DFT (r2SCAN) predicts that NaVH4 in P4/mmm (no spin) has an energy of formation of -0.10 eV per atom.
DFT (r2SCAN) predicts that rhombohedral EuAl2Sb2O7 in R32 has a volume of 15.9 Å³ per atom.